DFT results

[r2SCAN] AlCo₂Si₂ (No. 164), Zn at the Co position, 1 out of 12: cell length a = 3.933 Å, cell parameter along the c axis = 4.582 Å, avg. dopant–NN distance (11 neighbors) = 2.553 Å, volume change per atom = 2.038 %
[r2SCAN] zirconium ruthenium phosphide (ZrRuP) (No. 157), As at the P position (next to 3 Ru and 6 Zr), 1 out of 9: cell length a = 6.472 Å, cell parameter along the c axis = 3.811 Å, avg. dopant–NN distance (9 neighbors) = 2.697 Å, volume change per atom = 0.862 %